{"formula": "fluorinated monoclinic HfO2(001) surface with 7.6 bridging F atoms per nm²", "case": "B atom (in B2H6; bonded to 4 H, and to Hf of the surface) of reacted B2H6 (rearranged), at a coverage of 0.95/nm²", "xc": "r²SCAN+rVV10", "remark": "one of several forms of this termination; the surface is metastable, as it has a lower form; other products may be lower", "smallest bond length d(B–H) [angstrom]": 1.19, "maximum B–H bond length [angstrom]": 1.29, "B–Hf bond length to the surface [angstrom]": 2.69, "z coordinate relative to the highest non-hydrogen atom of the slab without adsorbate [angstrom]": 1.5}